First-principles data

Calculations on Se-site N (site 3 of 3) in a sheet of In8Te2Se3S3 (1 out of 6) with PBEsol (remark: doubtful) yield an EA of 5.23 eV.

With PBEsol, we obtain for the (101) surface of CsIF (space group I4/mmm) (8.5 Å film) an EA of 2.52 eV.

Calculations on the (100) face of Ag2Ga2SSe3 (space group C2) (d_slab = 5.4 Å) with HSE06 yield an EA of 4.12 eV.

With PBEsol, we obtain for the (11-20) face of AgInSe2 (space group R3m) (d_slab = 8.6 Å) an EA of 4.77 eV.

With WC, we obtain for the (100) face of AgNi2GaF8 (space group Cmmm) (d_slab = 10.0 Å) an EA of 6.00 eV.

Calculations on the (110) surface of RbAg3Te2 (space group C2/m) (4.3 Å film) with PBEsol yield an EA of 2.51 eV.

Calculations on the (100) surface of SrSeO3 (space group Pnma) (18.7 Å film) with vdW-DF-cx yield an EA of 1.45 eV.

With PBEsol, we obtain for the (100) face of CdHg2Zn2Te5 (space group I-4m2) (d_slab = 8.9 Å) an EA of 4.03 eV.

Calculations on the (100) face of Ca2MgO3 (space group Immm) (d_slab = 9.7 Å) with HSE06 yield an EA of 1.38 eV.

With r2SCAN, we obtain for the (110) surface of Al2Se3 (space group Imm2) (7.3 Å film) an EA of 3.61 eV.

With HISS, we obtain for a slab cut parallel to the (001) plane of RbNaCdO2 (slab thickness of about 7 Å, indexed in the ordered cell, Rb atoms nearest the surface replaced with Cs) an EA of 1.41 eV.

With r2SCAN+rVV10, we obtain for a 2D sheet of ZnTeMoO6 (space group P2_12_12) (2L) an EA of 4.88 eV.

Calculations on the (010) face of YAsSe (space group Pnma) (d_slab = 3.9 Å) with r2SCAN yield an EA of 4.95 eV.

With HSE06, we obtain for a slab cut parallel to the (11-20) plane of K2CuCoH6 (approximately 11 Å thick, indexed in the unit cell of the ordered structure) an EA of 1.51 eV.

With PBEsol, we obtain for a (010) film of GaAl2N3 (about 14 Å thick ({110} on the underlying cubic axes), with In for the outermost Al) an EA of 3.87 eV.

Calculations on a neutral Cl-site vacancy (next to 1 Mg and 2 Mn) in a sheet of Mg2MnCl6 (27-atom simulation cell) with HSE06 yield an EA of 3.14 eV.

With r2SCAN, we obtain for the (010) face of Ag2GeS3 (space group Imm2) (d_slab = 11.6 Å) an EA of 4.93 eV.

Calculations on the (010) surface of Ga2V2O7 (space group C2/m) (8.5 Å film) with r2SCAN yield an EA of 4.94 eV.

With TM, we obtain for the (11-20) face of AgAlSe2 (space group R-3m) (d_slab = 3.7 Å) an EA of 3.63 eV.

Calculations on the (11-20) surface of CdZn2S3 (space group R3m) (5.8 Å film) with r2SCAN+D4 yield an EA of 3.54 eV.

With r2SCAN, we obtain for the (010) face of MgGa2GeO6 (space group C2/c) (d_slab = 10.4 Å) an EA of 5.32 eV.

With BEEF-vdW, we obtain for the (11-20) face of AlB3N4 (space group R3m) (d_slab = 5.4 Å) an EA of 2.61 eV.

Calculations on a sheet of TaWReS6 (space group Cm) (2 layers) with vdW-DF2 yield an EA of 5.09 eV.

With LDA, we obtain for a 2D sheet of W2S3Se (space group P2_1/m) (1L nanosheet) (remark: doubtful) an EA of 4.21 eV.